Simulation summary

r²SCAN predicts that Ag1 In2 Ni2 Pd1 (space group Amm2) has a crystallographic density D_x of 8.695 g/cm^3, an average nearest-neighbor distance of 2.567 Å, a lattice parameter a of 4.343 Å, a unit-cell parameter b of 5.574 Å, a unit-cell parameter c of 8.856 Å and an average Pd-site bond length (10 nearest neighbors) of 2.818 Å.
HSE gives Pb4 S4 Se1 Zn1 (space group P1) a crystallographic density D_x of 6.966 g/cm^3, an average nearest-neighbor distance of 2.614 Å, a lattice parameter a of 4.383 Å, a unit-cell parameter b of 7.189 Å, a unit-cell parameter c of 9.155 Å and an average Pb-site bond length (4 nearest neighbors) of 2.909 Å.
GGA-PBEsol gives CoPt3 (space group Pm-3m) (-1% biaxial strain in the (110) plane) a crystallographic density D_x of 19.29 g/cm^3, an average nearest-neighbor distance of 2.679 Å, a shortest Co–neighbor distance in the first coordination shell of 2.679 Å, a longest Co–X distance (X = first-shell neighbor) of 2.731 Å and an out-of-plane strain ε_⊥ for the (110) orientation of 0.923 %.
GGA-PBEsol predicts that Cd2 F6 Mg1 (space group P-31m) has a crystallographic density D_x of 5.100 g/cm^3, an average nearest-neighbor distance of 2.071 Å, a lattice parameter a of 5.525 Å, a unit-cell parameter c of 4.472 Å and an average Cd-site bond length (6 nearest neighbors) of 2.231 Å.